First-principles data

1. Ag2ZnSiS4 in Pc: HSE06 with spin-orbit coupling calculated band-gap energy 2.95 eV; vs lab value: band gap = 3.28 eV (monoclinic, direct)